Calculated properties

| Compound | Space group | Functional | Equilibrium volume V0 from ML force field relaxation only (no DFT relaxation) [A^3/atom] | Formation energy from a machine-learning potential on its own relaxed structure without DFT relaxation [eV/atom] | ML-potential decomposition energy (negative if stable, structure relaxed by the potential and not by DFT) [meV/atom] |
|---|---|---|---|---|---|
| LaAlSn | Cmcm | a learned potential, on a structure that the potential relaxed and DFT didn't | 25.83 | -0.639 | 62 |